Calculated properties

α-quartz SiO2(0001) with 9.7 geminal silanol groups per nm², reaction O-H* + SiH3(NiPr2) → O-SiH3* + HNiPr2 (first ligand exchange), slab model with a 1.44 nm² lateral cell | HSE06-D3(BJ)//r²SCAN+rVV10 (remark: not checked against measurements) | E_ads before reaction (negative = bound): -0.66 eV | reaction energy after desorption of the gaseous product, relative to the separated reactants: -0.60 eV | reaction energy excluding product desorption (separated reactants to adsorbed products): -0.90 eV | desorption energy of the gaseous product: 0.31 eV